[r2SCAN on HSE06 geometries] m-HfO₂, In_Hf–N_O center, charge -1, spin 1/2, on the O site with 3 Hf at a mean 2.08 Å, about C1 symmetry, nucleus: Hf with 6 O at 2.04 to 2.25 Å and 1 N at 2.16 Å, 2.16 Å from the atom with the most spin (remark: this charge is never the stable one): net spin on the atom (in its Voronoi cell) = -0.007 electrons